Within r²SCAN, trivalent Si center back-bonded to two Si atoms and one O atom near the Si(001)/HfO₂ interface (0.4 Å into the Si from interface 1, the upper (001) face of Si against HfO2, total charge 0, reaction: Si• + H2S → Si-SH + H) (remark: one path at one site in one model; the bonds that change differ from those named; the released atom ends up bonded, not free; not checked against measurements) is found to have an ETS − E(DB⁰) − E(H₂S, gas) of 0.46 eV and a final-state energy relative to the isolated neutral dangling bond and gas-phase H₂S of 0.07 eV.
Within harmonic transition-state theory on RPBE//rev-vdW-DF2, the reaction Al(CH3)2(Cp)* → Al(CH3)2* + (Cp)* on Al/Ru-terminated RuAl(110) (remark: further bonds break past the saddle) is found to have a log10 of the backward rate constant in site⁻¹ s⁻¹ at 300 °C and unit coverages of 4.9 and a reactive sticking coefficient at 300 °C (log10) of -0.8.
a 5-layer stack of InSe in AbbA CaaC AbbA BccB CaaC stacking (anion positions in capital letters, lowest atomic plane first) was studied in r2SCAN+rVV10, where its lattice parameter fixed to that of the isolated monolayer equals 4.005 Å.
An Au substitutional (Au(C)) in diamond (C) (charge -2, spin 1/2, about Cs symmetry, nucleus: C with 4 C at 1.52 to 1.55 Å, 2.32 Å from the atom with the most spin, mean of 2 alike) was studied in HSE06, where its carbon-13 contact hyperfine coupling equals 32.5 MHz, its anisotropic ¹³C HFC A_aniso (A∥ = A_iso + 2A_aniso) equals 2.89 MHz, its Voronoi atomic spin population ρ equals 0.025 electrons, its l = 0 projected spin population in the atom's PAW sphere equals 0.005 electrons and its l = 1 component of the spin population in the atom's PAW sphere equals 0.014 electrons.
a bilayer of GaSe-type Ga2SSe (S-Ga-Ga-Se from the bottom) in AbbA BaaB stacking (anion positions in capital letters, lowest atomic plane first) was studied in HSE06 on r2SCAN+rVV10 geometries (remark: not checked against measurements), where its calculated energy band gap equals 2.6 eV.
Pt at the Σ3 (112)[1-10] symmetric tilt grain boundary in fcc Cu (one solute atom per 0.63 nm²) was studied in r²SCAN (remark: only its sign was checked against measurements), where its Rice-Wang change in work of separation per solute atom, solute at its most stable site on either fracture surface (negative if embrittling) equals -0.01 eV and its W_sep(segregated) − W_sep(clean), solute at the lowest-energy site on either fracture surface equals 0.00 J/m2.
Within one-shot HSE06 on r2SCAN+rVV10 orbitals and geometries, a slab model of the monoclinic ZrO₂ (011) surface (P21/c, free-standing, 8 cation layers) (with 1 × (3 O → 2 N) substitution on each surface per 38 Å² cell) (remark: not checked against measurements) is found to have an IP − IP_bare (each from the bulk valence band edge and averaged over both faces) of -0.97 eV.
The reaction Ge-Ge + CH3OH → Ge-OCH3 + H-Ge of one molecule with one Ge-Ge bond in GeSe glass (site-averaged over 3 representative bonds) was studied in PBE0-D3(BJ) on r2SCAN+rVV10 geometries (remark: barely checked against measurements; a learned potential made the glass; probably about 0.2 eV too low, to judge by coupled cluster on molecules; many such bonds gave no path; at some sites the attacked bond doesn't fully break), where its reaction barrier measured from the molecule's most stable state beside the bond equals 2.12 eV.
Within r2SCAN+rVV10, a C atom (in C6H16NSi; bonded to H, 2 C and N; one of 2 alike) of reacted SiH3(NiPr2) (split into C6H16NSi (on Ga and N) and H (on Ga)) on clean (101̄0) surface of GaN (θ = 1.01 nm⁻²) (remark: other products may be lower) is found to have a carbon–hydrogen bond length of 1.09 Å, a shortest C–C bond of 1.52 Å, a C-C bond length (max) of 1.54 Å, a carbon–nitrogen bond length of 1.52 Å and a perpendicular height above the outermost heavy atom of the adsorbate-free substrate of 3.1 Å.
Within TASK on r2SCAN geometries, ZnTe (F-43m) with Li on 1.56% of the Zn sites (2.8×10²⁰ cm⁻³) (periodic array of neutral dopants, at the undoped r2SCAN+rVV10 lattice, no spin-orbit coupling) (remark: not checked against measurements) is found to have a cell volume times rms matrix element of the dopant potential between valence states separated by 0.45 Å⁻¹ and lying 0.14 eV from the band edge of 19 eV Å³.
SiMe3Cl adsorbed on β-Si3N4(10-10) with 4.5 NH2 and 4.5 NH per nm² (coverage 0.76 per nm², intact) was studied in ωB97M-V//r2SCAN+rVV10 (remark: not checked against measurements), where its ΔE_ads (negative means binding) equals -0.68 eV.
An F atom (in a molecule with no bond to the surface; bonded to Cl; accepting an H bond from O; one of 2 alike) of intact adsorbed ClF3 on Si(100)-2×1 surface saturated with H–Si–Si–OH dimers, all oriented the same way within a row (θ = 0.85 nm⁻²) was studied in r2SCAN on r2SCAN+rVV10 geometries (remark: the surface is metastable, as it has a lower form; at best metastable, as a reacted form is lower), where its ground-state Bader charge of F equals -0.56 e and its initial-state F 1s CLS range over like atoms (max − min) equals 0.57 eV.
Within PBE0-D3(BJ)//ωB97X-D3(BJ), the gas-phase abstraction Rh(EtCp)(CO)2 + H → Rh(cyclo[C(CHCH3)CHCHCHCH])(CO)2 + H2 (remark: the same calculation in ωB97M-V missed its lab check on activation energies) is found to have an activation enthalpy at 298 K relative to the separated reactants on the doublet surface of 7.6 kJ/mol.
Within r²SCAN, an O atom (bonded to 1 Ga and 2 Zn; 3.60 Å from the defect) at an O vacancy (charge 0; the missing O was bonded to 1 Ga and 3 Zn; nearest metals Zn at 1.7 Å, Zn at 1.7 Å, Zn at 1.9 Å, Ga at 2.1 Å and Ga at 3.3 Å) in a-In–Ga–Zn–O with cation ratio In:Ga:Zn = 1:3:6 (remark: such values missed their lab check; a learned potential made the glass) is found to have an oxygen-17 quadrupolar coupling C_Q of 4.53 MHz and an asymmetry parameter of the nuclear quadrupole interaction of 0.76.
The Pd interstitial (Pdᵢ) in InAl₇N₈ (Cm) (chemically ordered alloy, μ_Pd − μ_Pd(element) = -1.53 eV) was studied in r2SCAN with HSE06 band edges (remark: a lower state may be missing; an unsure finite-size correction; not checked against measurements), where its formation energy at the VBM for charge state +4 equals 3.58 eV, its formation energy at the VBM for charge state +3 equals 3.60 eV and its formation energy at the VBM for charge state +2 equals 4.05 eV.
Within ωB97M-V//ωB97X-D3(BJ), an intermediate of the gas-phase ligand exchange Ni(CH2CHCH2)Cp + SiF4 → NiCpF + SiF3CH2CHCH2 (2S+1 = 1, both reactant-side and product-side bonds present) (remark: not checked against measurements) is found to have a H − H(separated reactants) at 298 K of 53.6 kJ/mol.
Within optB86b-vdW on r2SCAN geometries, the Zn interstitial (Znᵢ) in ZrB₂ (P6/mmm) (remark: not checked against measurements; may not be converged with the cell's size; it pushes an atom of B off its site) is found to have a solution energy of Zn relative to bulk Zn of 7.45 eV.
A substitutional Ag impurity at the Ti site (Ag(Ti)) in antiferrodistortive SrTiO₃ (M_tot = 1 μ_B at q = -2, M_tot = 0 μ_B at q = -3) was studied in DD-r2SCAN (remark: depends on the cell's size; may include a distortion of the host itself; such values missed their lab check), where its vertical PL energy, conduction band electron captured by the defect at q = -2 equals 0.29 eV, its Franck-Condon photoionization energy for electron release from charge -3 equals 2.36 eV, its photon energy of vertical emission on hole capture at charge -3, if radiative equals 1.39 eV and its vertical optical transition energy for hole ionization at q = -2 equals 3.46 eV.
An ordered monolayer of the amine C10H6F17N (R-NH2 → RNH2*, R = 1H,1H,2H,2H-perfluorodecyl) on Al₂O₃(11̄02) (α phase, clean surface) (2.05 molecules/nm², 1 per cell) was studied in optB88-vdW on rev-vdW-DF2 geometries (remark: this kind of calculation missed its lab check; such changes were mostly too negative), where its Φ_coated − Φ_uncoated (step in E_vac at zero band bending) equals -0.74 eV.
Within HSE06 on r2SCAN+rVV10 geometries, vacancy-compensated HfO₂:Y (space group Pca21, 12.5 at.% Y on a cation basis, 3.12% of O sites empty, dopants filling neighboring cation planes ⊥ c in turn) (free of stress, Hf₂₈Y₄O₆₂ per cell, coherent 180° polarization switching through the tetragonal (t) phase) (remark: a more distorted form of the stress-free polar phase is lower) is found to have a calculated energy band gap (at the transition state) of 5.4 eV.
The reaction O-H* + AlCl3 → O-AlCl2* + HCl (first ligand exchange) on hydroxylated (001) surface of monoclinic HfO₂, bearing 7.6 bridging OH groups per square nanometre (surface cell area 1.06 nm²) was studied in r2SCAN+rVV10, where its bond distance of the new Al-O bond in the product state equals 1.74 Å.
Within ωB97M-V//ωB97X-D3(BJ), gaseous W(SiBrCl2)Br4 is found to have a GS spin multiplicity of 2.
Within r2SCAN+rVV10, the reaction N-H* + GaMe3 → N-GaMe2* + CH4 (first ligand exchange) on TiN(111) where the next N layer is entirely NH (surface cell area 0.93 nm²) (remark: this method missed its lab check on barriers) is found to have a transition-state energy relative to the adsorbed state of 0.99 eV, a ΔE‡ measured from the infinitely separated reactants of 0.38 eV, an Ea,rev (from adsorbed products) of 1.74 eV and a ΔE‡_overall, largest rise from any state to a subsequent one, desorption step included of 0.99 eV.
The etch reaction 1/2 Fe2O3(s) + 3 CH3OH(g) → Fe(OCH3)3(g) + 1.5 H2O(g) of bulk Fe2O3 (R-3c) was studied in r2SCAN+rVV10, where its ΔE_overall per atom removed equals 2.13 eV.
C on O's site with added H near the interface of amorphous SiO2 on β-Ga2O3(-201) (3.2 Å from interface 1 on the β-Ga₂O₃ side) was studied in HSE06 (remark: one site in one model; this method missed its lab check), where its A_iso(C1̄3) at the site of maximum spin density, q = 0 equals 41.8 MHz.
a regular Si-N bond near the interface of nitrided SiO₂ on the polar faces of 4H-SiC (0.3 Å into the amorphous SiO2 from interface 1, the Si face, (0001), of 4H-SiC against nitrided SiO2, total charge 0, reaction: Si-N + HF → Si-F + H-N) was studied in HISS (remark: one path at one site in one model; an end point may not be fully relaxed; the path dips below its start; not checked against measurements), where its IS energy referenced to the separated reactants, neutral site and gas-phase HF equals 0.54 eV.
Within r2SCAN+rVV10, the band of the C-C stretch of CH3 bonded to C (mixed with the N-C stretch of CH2 bonded to C and N; rock of CH3 bonded to C; the lower in wavenumber of 2 such; 3 modes per cell) at the reacting site after the step N-H* + Hf(NEtMe)4 → N-Hf(NEtMe)3* + HNEtMe on AlN(101̄0) with NH₂ and H coadsorbed one per site on all first-layer Al and N atoms respectively (0.9 nm² supercell) (remark: noisy force constants; the product may have lower forms) is found to have a position of the band's lowest-lying mode in the harmonic approximation of 882 cm-1 and a harmonic frequency ω of the band's highest-frequency mode of 904 cm-1.
Within r2SCAN+rVV10, the CoAl(110)/w-ZnO(0001)/CoAl(110) heterostructure under short-circuit boundary conditions (8 cation planes thick, CsCl-type CoAl strained to fit the film, single domain) (remark: not checked against measurements; an interface reacted; carriers spilled into the film in r2SCAN+rVV10, so barriers and fields reflect a pinned band edge, not the interface) is found to have an out-of-plane polarization at the film center normalized to the bulk value of 104 %.
Within transition-state theory on r2SCAN+rVV10, one Cu adatom at the triangular-microfaceted B step of the Mg(0001) surface (remark: this method missed its lab check on barriers; the adatom is metastable, as it's lower once it enters or rearranges the surface; the prefactor is assumed, and may be tenfold off; only a scale, as the barrier is under 3 kT) is found to have a push-out rate per path for descending the step at 25 °C of 1.9e+12 s⁻¹, a push-out rate per path for descending the step at 100 °C of 1.9e+12 s⁻¹, a push-out rate per path for descending the step at 250 °C of 2e+12 s⁻¹ and a push-out rate per path for descending the step at 400 °C of 2e+12 s⁻¹.
the reaction Hf(MeCp)2* → Hf(cyclo[C(CH2)CHCHCHCH])(MeCp)* + H* on Hf/N-terminated HfN(100) was studied in RPBE//rev-vdW-DF2 (remark: this method puts whole depositions too far uphill; an adsorbate's ring lies on the surface, and has nearly left its metal), where its reaction energy E_rxn, non-interacting separate adsorbates equals -0.65 eV.
SiH₄* → SiH₃* + H* on Cl-precovered, Si-terminated tetragonal MoSi₂(112) (4.8 Cl/nm²) (1.24 nm² surface supercell) was studied in optB88-vdW//rev-vdW-DF2 (remark: the same calculation in rev-vdW-DF2 missed its lab check on clean surfaces' barriers; the saddle has no imaginary mode on a rigid slab), where its forward activation barrier from the adsorbed reactant equals 0.40 eV and its change in transition-state energy from the clean surface, with both energies relative to the gas equals -0.16 eV.
the gas-phase reaction Ru(C2H5)Cp(CO)2 + Si(CH3)(OSiH3)3 → Ru(CH3)Cp(CO)2 + Si(OSiH3)3(CH2CH3) (second reactant: a molecular model of a methyl; surface modeled: a low-k organosilicate) was studied in ωB97X-D3(BJ), where its entropy of the singlet transition state relative to the separated reactants at 298 K and 1 bar equals -224.6 J/(mol K) and its ZPVE term in the enthalpy barrier for the singlet channel with respect to infinitely separated reactants equals 0.0 kJ/mol.